[LDA] layered hexagonal AlN (layers constrained to be planar) with 8.33% of the cations replaced by Y atoms that fill adjacent basal planes one after another, Al44Y4N48 cell at its equilibrium lattice parameters (remark: not checked against measurements): lattice parameter a = 3.344 Å, lattice constant c = 4.185 Å
[ωB97M-V//ωB97X-D3(BJ)] gas-phase abstraction Ru(cod)(CO)3 + O → Ru(cyclo[CH2CH2CHCHCH2CHCHCH])(CO)3 + OH, cod: 1,5-cyclooctadiene (remark: this method missed its lab check on transition metals' reaction enthalpies): enthalpy of reaction at 298 K = -77.0 kJ/mol, reaction Gibbs free energy (T = 100 °C, p = 1 bar) = -88.8 kJ/mol, reaction Gibbs free energy (T = 200 °C, p = 1 bar) = -92.0 kJ/mol, reaction Gibbs free energy (T = 300 °C, p = 1 bar) = -95.4 kJ/mol, reaction Gibbs free energy (T = 400 °C, p = 1 bar) = -98.7 kJ/mol
[r2SCAN+rVV10//rev-vdW-DF2] HCHO adsorbed on the Ru(0001) surface precovered with 11.8 × 10^14 O atoms/cm², 1.02 nm² of surface per periodic cell (remark: the same calculation in rev-vdW-DF2 missed its lab check on clean surfaces): E_ads (negative if bound) = -0.78 eV, ΔE_ads relative to the clean surface (positive = weaker adsorption) = 0.83 eV
[LC-ωPBE-D3(BJ)/SMD//B3LYP-D4] wet-chemical scission of the organosilicate low-k model compound Si(CH3)2(OH)–OSi(OH)3 at its Si–O bond by F⁻ plus NH4⁺ in aqueous medium, with 3 extra water molecules treated explicitly, 1 mol L⁻¹ preassembled etchant, via an associative pathway (remark: this method missed its lab check): free energy of activation ΔG_act (25 °C, max. rise from reactants or any prior minimum) = 76.7 kJ/mol, common logarithm of the transition-state theory (TST) rate per bond per second with 1 molar pre-associated etchant at 25 °C = -0.6
[RPBE//rev-vdW-DF2] adsorbed layer of CH3CH(CH2)CH3 on Al-terminated NiAl(100), 1.0 nm² of surface per periodic cell (remark: not checked against measurements): integral formation energy per adsorbate at 1.0 nm⁻², CH4(g)/H2(g) references = 2.66 eV, integral formation energy per adsorbate at 2.0 nm⁻², CH4(g)/H2(g) references = 2.70 eV, integral formation energy per adsorbate at 3.0 nm⁻², CH4(g)/H2(g) references = 2.73 eV, integral formation energy per adsorbate at 4.0 nm⁻², CH4(g)/H2(g) references = 2.92 eV, integral formation energy per adsorbate at 5.0 nm⁻², CH4(g)/H2(g) references = 3.48 eV
[r2SCAN+rVV10//rev-vdW-DF2] SiH2CH3 adsorbed on the Cl-precovered (6.9 nm⁻²), Ni/Si-terminated NiSi(111) surface, 1.16 nm² of surface per periodic cell (remark: the same calculation in rev-vdW-DF2 missed its lab check on clean surfaces): E_form (ref. CH4(g), SiH4(g), H2(g)) = -0.53 eV, ΔE_ads relative to the clean surface (positive = weaker adsorption) = 0.27 eV
[r2SCAN+rVV10] AlN(0001) slab with three F adatoms per four first-layer Al atoms, F atom (bonded to W; F-W 1.80 Å; one of 3 alike) of intact adsorbed WF6, adsorption density 1.00 nm⁻² (remark: the slab has an unscreened polarization field; a bond of the surface opens): z coordinate relative to the highest non-hydrogen atom of the slab without adsorbate = 1.8 Å
[HSE06] α-Al2O3 in R-3c, C on O's site next to Y on Al's site, charge +3, spin 1/2, about C1 symmetry, nucleus: C with 2 O at 1.40 to 1.41 Å, 2 Al at 2.19 to 2.27 Å and 1 Y at 2.31 Å, part of the defect and with the most spin: principal ¹³C hyperfine coupling constant of smallest magnitude = 44.6 MHz, intermediate-magnitude principal value of the ¹³C hyperfine tensor = 47.1 MHz, largest-magnitude principal component of the carbon-13 HFC tensor = 259 MHz, core contribution to A_iso(¹³C) = -80.4 MHz
[r2SCAN on r2SCAN+rVV10 geometries] fluorinated monoclinic HfO2(-111) surface (18.3 F/nm²), surface O atom (bonded to 3 Hf, and to O of the adsorbate; 3.1 Å below the adsorbate-free surface's top heavy atom) beside adsorbed atomic O, adsorption density 0.76 nm⁻² (remark: the surface is metastable, as it has a lower form; a bond of the surface opens; less sure, as electrons probably drifted into a level that the hole pulls down): final-state partial charge on O from Bader analysis, including the charge of the core hole = -0.45 e
[HISS] Si2N2O in Cmc21, Cu on Si's site, net spin 4 μB at charge +1 and 3 μB at charge 0: mass-weighted displacement ΔQ between charge states +1 and 0 = 1.44 amu^½ Å, peak atomic displacement for the +1/0 charge-state pair = 0.18 Å
[r2SCAN on r2SCAN+rVV10 geometries] SiO2(101) (α-cristobalite, OSiMe3: 2.4 nm⁻², OH: 2.4 nm⁻²), C atom (in a molecule with no bond to the surface; bonded to 3 H and N; one of 2 alike) of intact adsorbed 1,3-dimethylimidazol-2-ylidene, adsorption density 0.61 nm⁻² (remark: one of several forms of this termination): Q_Bader of C (ground state) = 0.30 e, final-state partial charge on C from Bader analysis, including the charge of the core hole = -0.77 e, number of electrons gained by the adsorbate on core-hole formation from Bader analysis, which overestimates the charge transfer = 0.09, range (max − min) of C 1s shifts over like atoms in the initial-state approximation = 0.20 eV
[r2SCAN] Ti3SiC2 in P6_3/mmc, diffusion of interstitial oxygen, at rest O takes a site of C and pushes that atom out, at the highest saddle for diffusion within the (001) plane, O next to 1 Si and 1 Ti, host Si displaced off the lattice sites: q_Bader(O) = -1.50 e, V_Bader(O) = 12.3 Å^3
[transition-state theory on r2SCAN+rVV10] organosilicate glass (SiCOH) with 25% of the bridging O atoms replaced by CH2 (Si32C16O48H32 supercell), reaction Si-O + CH3OH → Si-OCH3 + H-O of one molecule with one Si-O bond, for one representative 1.62 Å Si–O bond, attacked Si coordinated by 3 O and 1 C, leaving O by 2 Si, Si–O–Si angle 133° (remark: not checked against measurements; the glass is a bond-switching model; the highest of 2 saddles; no tunnelling or back reaction): common logarithm of the preexponential factor A in s⁻¹ (T = 900 °C, zero-point contribution included) = 11.2
[HISS] InGaZnO4 in P2/m, V_In–H_i center, cation-ordered model, 6-fold O-coordinated In site, mean neighbour distance 2.19 Å, spin moment 2 μB at charge +2 and 1 μB at charge +1 (remark: the same atoms are lower as another defect; from an extrapolated curve; such values missed their lab check): E(q = +2, Req of q = +1) − E(q = +2, Req of q = +2) = 1.91 eV
[r2SCAN molecular dynamics] initially bare W(110), after adding 14.2 O per nm², one impact of a neutral 15 eV Ar atom, incident along the normal, aimed at a point 0.1 Å from the middle of the widest gap between the top atoms, on a line that passes 1.47 Å from O 1.2 Å above the top and 1.59 Å from O 1.2 Å above the top, slab at 0 K, depths below the host's highest atom, negative above it (remark: one trajectory, not a mean): depth of the projectile at t = 64.3 fs = -2.16 Å, depth of the projectile at t = 77 fs = -2.79 Å, depth of the projectile at t = 88.8 fs = -3.43 Å, depth of the projectile at t = 100.6 fs = -4.06 Å, depth of the projectile at t = 112.3 fs = -4.69 Å
[HSE06 ΔSCF on r2SCAN+rVV10 geometries] bare Ge(100), with buckled dimers (p(2×2)), surface Ge atom (bonded to 3 Ge, and to Zn of the adsorbate; 0.4 Å below the adsorbate-free surface's top heavy atom; one of 2 alike) beside the adsorbed product of the step ZnEt* → Zn* + Et* (earlier: ZnEt2 dissociates at its bond to Et), coverage 0.78 per nm² (remark: its lab check passed, but had no case like this; a 3p hole stands in for the 3d one; the product may have lower forms): binding energy Eb of the germanium 3d5/2 level with respect to the vacuum level of the surface without adsorbates (calibrated to one measured line) = 33.64 eV, ΔEB(Ge 3d5/2) relative to the substrate line = -0.18 eV